crystal & space group & method & remark & mixing enthalpy with respect to Pm-3m Ti3InN and Pm-3m Ti3InO [meV per atom] \\
\hline
In2 N1 O1 Ti6 & Fm-3m & r2SCAN & doubtful: it includes the strain energy of another functional's geometry & -1.167 \\